- Li6S8SnW (space group P-42m): r2SCAN meta-GGA (remark: doubtful: the gap is so narrow that the bands may be inverted) conduction-band effective mass 1.86 m0
- ordered Zr0.8Hf0.2O2 (space group R-3m): DFT (PBEsol) conduction-band effective mass 0.82 m0
- Y2InN3 (space group P-3m1): DFT (PBEsol) conduction-band effective mass 0.28 m0
- ordered Hf0.25Zr0.75S2 (space group I-42m): revPBE conduction-band effective mass 0.28 m0
- ordered W0.5Mo0.5SSe (space group P-3m1), uniaxially strained by -1% along [1-100]: DFT (PBEsol) (remark: doubtful) conduction-band effective mass 0.65 m0
- B4P3Sb (space group P-43m), (110) plane strained biaxially by +2%: PBE+D3(BJ) conduction-band effective mass 0.31 m0
- Pb3HgSeTe3 (space group R3m): DFT (PBEsol) (remark: doubtful) conduction-band effective mass 0.45 m0
- AsBi2O8P (space group C2): DFT (PBEsol) conduction-band effective mass 0.88 m0